Rh(CH2CHCH2)3 adsorbed on CH2CHCH2-precovered Rh(211) with 2.2 CH2CHCH2 per nm², slab area 1.78 × 10⁻¹⁴ cm² per cell
functional: RPBE//rev-vdW-DF2
remark: the same calculation in rev-vdW-DF2 missed its lab check on clean surfaces; an adsorbed state may be short-lived; it may split as it lands
change in adsorption energy from the clean surface (positive if weaker): 3.47 eV